Simulation summary

Q: What does LAK ΔSCF on r2SCAN geometries give for a Ga atom (neighbours O at 1.79, 1.85, 1.86 and 1.96 Å; nearest metal Ga at 2.90 Å; 1.8 Å from the defect) at an O vacancy (charge +2; the missing O was bonded to 3 Ga; nearest metals Ga at 1.8 Å, Ga at 2.0 Å, Ga at 2.3 Å, Ga at 2.5 Å and Ga at 3.2 Å) in amorphous In-Ga mixed oxide with a molar In-to-Ga ratio of 1:5 (remark: not checked against measurements; a learned potential made the glass; includes a lasting rearrangement of the glass; without the cell's charged background, about 0.2 eV higher per unit of positive charge)?
A: The Ga 2p XPS binding energy shift vs. the mean over Ga atoms in the defect-free film is 0.49 eV.

Task: estimate the HSE result for a complex of an Y-on-Zr substitution and the H interstitial (Y_{Zr}–H_{i}) in monoclinic zirconia (P21/c, no. 14) (charge +1, spin 1/2, about C1 symmetry, nucleus: Zr with 7 O at 2.06 to 2.31 Å, 2.13 Å from the atom with the most spin) (remark: a lower, rearranged state exists).
Answer: atomic spin population (Voronoi partitioning) -0.007 electrons, s-orbital spin population in the atom's PAW sphere -0.002 electrons, net p-electron spin within the atom's projector augmented-wave sphere -0.001 electrons and d-orbital spin population in the atom's PAW sphere -0.006 electrons

Task: estimate the LAK ΔSCF on r2SCAN geometries result for an O atom (neighbours In at 2.08 Å (which has 3 O), In at 2.12 Å (5 O), In at 2.26 Å (5 O), In at 2.52 Å (6 O); 2.87 Å from the defect) at an O vacancy (charge 0; the missing O was bonded to 4 In; nearest metals In at 1.4 Å, In at 2.1 Å, In at 2.2 Å, In at 2.5 Å and In at 3.8 Å) in amorphous multicomponent oxide with In, Ga and Zn cations in a mole ratio of 10:1:1 (remark: not checked against measurements; a learned potential made the glass; it may ionize in a larger cell).
Answer: O 1s XPS binding energy shift vs. the mean over O atoms in the defect-free film -0.40 eV

Q: What does RPBE//rev-vdW-DF2 give for Ru(C2H5)Cp(CO)2 adsorbed on Ru(10-15) precovered with 4.1 C2H5 per nm² (1.69 nm² cell) (remark: the same calculation in rev-vdW-DF2 missed its lab check on clean surfaces)?
A: The surface binding energy of the adsorbate, Eb (negative if bound) is 1.05 eV.